First-principles data

Q: What does RPBE give for the (111) surface of CoIn3 (space group P42/mnm) (no spin)?
A: The surface energy is 0.55 J/m².

Q: What does DFT-r2SCAN give for YPtSi(101) surface (space group Pnma)?
A: The surface energy is 1.24 J/m².

Task: estimate the DFT-r2SCAN result for cubic SrZrO3(110) surface.
Answer: surface energy 1.17 J/m²

Task: estimate the DFT-r2SCAN result for ScNbNi2Sn2(211) surface (space group I-42d) (no spin) (remark: may be polar).
Answer: surface energy 2.15 J/m²

Task: estimate the DFT-r2SCAN result for Nb4CoSi(221) surface (space group P4/mcc) (no spin).
Answer: surface energy 2.71 J/m²

Q: What does DFT-r2SCAN give for Cu4MnTe4(114) surface (space group I-42m)?
A: The surface energy is 0.40 J/m².

Task: estimate the DFT-r2SCAN result for V6CrSi(100) surface (space group Pm-3).
Answer: surface energy 2.60 J/m²

Q: What does DFT-r2SCAN give for Ta2ZnGa2Al3(001) surface (space group P-4m2)?
A: The surface energy is 1.81 J/m².

Task: estimate the r²SCAN+rVV10 result for the (110) surface of Pb2GeO4 (space group P42/mbc).
Answer: surface energy 0.49 J/m²

Task: estimate the r²SCAN+rVV10 result for W2N(0001) surface (space group P6_3/mmc).
Answer: surface energy 2.92 J/m²

Task: estimate the r²SCAN+rVV10 result for CuC6O4N6H4(011) surface (space group P2_1/c).
Answer: surface energy 0.21 J/m²

Task: estimate the DFT-r2SCAN result for the (111) surface of TlAg7Ga8O16 (space group P1) (remark: may be polar).
Answer: surface energy 0.92 J/m²